Calculated properties

When the reaction N-H* + AlMe3 → N-AlMe2* + CH4 (first ligand exchange) on α-cristobalite SiO$_2$(101) with a surface NH$_2$ density of 4.9 nm⁻² (1.63 nm² supercell) is calculated with r²SCAN+rVV10 (remark: the surface is metastable, as it has a lower form), the TS bond length of the new H-C bond is 1.46 Å, the TS bond length of the new Al-N bond is 1.93 Å, the saddle-point distance R(N···H) of the bond broken in the reaction is 1.32 Å, the saddle-point distance R(Al···C) of the bond broken in the reaction is 2.16 Å and the lower bound on the imaginary frequency of the transition state is 1285 cm⁻¹.

We ran r²SCAN+rVV10 on the reaction AsH3(g) + CH3* → AsH2* + CH4(g) (exchange with a surface group; the molecule's H atom bonds to the surface group's C atom, and the rest of the molecule stays on the surface) at a surface Al atom on otherwise clean AlAs(110) (a neighbouring As bears H, 1.36 nm² cell) and found that its d(H–C) at the TS (bond formed) is 1.52 Å, its R(As-H) in the transition-state geometry, bond broken is 1.83 Å, its R(Al-C) in the transition-state geometry, bond broken is 2.10 Å and its lower bound on the imaginary frequency of the transition state is 1149 cm⁻¹.

We ran r²SCAN+rVV10 on the reaction BH2* → BH* + H* (decomposition of an adsorbed fragment; the group's H moves to a surface C atom that is two bonds from its site) at two neighbouring atoms of a step's edge (C-BH2 and bare C) on otherwise hydrogen-terminated 4H-SiC(0001) surface with steps one bilayer high (2.62 nm² surface cell) and found that its d(H–C) at the TS (bond formed) is 1.48 Å, its R(B-H) in the transition-state geometry, bond broken is 1.51 Å and its lower bound on the imaginary frequency of the transition state is 1453 cm⁻¹.

When the reaction C4H11Si* + H* → C4H10 + H2Si* at a full inhibitor layer of butylsilane (bound by SiH3(nBu) + H* → SiC4H11* + H2; 2.7 per nm²) on a-Al$_2$O$_3$ with a surface OH coverage of 7.2 per nm² (1.11 nm² supercell) is calculated with r²SCAN+rVV10 (remark: one patch of a glass that a learned potential made; the slab has a lower form), the d$_{TS}$(H–C) of the bond formed in the reaction is 1.23 Å, the Si–C separation at the saddle point for the bond that breaks is 2.12 Å, the O–H separation at the saddle point for the bond that breaks is 1.56 Å and the lower bound on the imaginary frequency of the transition state is 293 cm⁻¹.

When the reaction N-H* + MoCp2H2 → N-MoH2(C5H5)* + CpH (MoCp2H2 = bis(cyclopentadienyl)dihydridomolybdenum) on AlN(0001) with 0.75 ML NH$_2$ + 0.25 ML NH$_3$ on the surface Al atoms (1.00 nm² supercell) is calculated with r²SCAN+rVV10 (remark: the polar slab has an unscreened field), the d$_{TS}$(H–C) of the bond formed in the reaction is 1.12 Å, the d$_{TS}$(Mo–N) of the bond formed in the reaction is 3.47 Å, the N–H separation at the saddle point for the bond that breaks is 2.80 Å, the Mo-C interatomic distance at the TS geometry (min. of 5 bonds broken in the reaction) is 2.27 Å, the longest molybdenum–carbon distance in the transition state among the 5 such bonds broken in the reaction is 2.48 Å and the lower bound on the imaginary frequency of the transition state is 120 cm⁻¹.